SnPb$_5$Ge$_6$Si$_8$ (space group Pm); TPSS (remark: doubtful: it includes the strain energy of another functional's geometry); E$_{mix}$ (ref. Sn$_3$Ge$_3$Si$_4$ and Pb$_3$Ge$_3$Si$_4$, both Cm): -0.406 meV per atom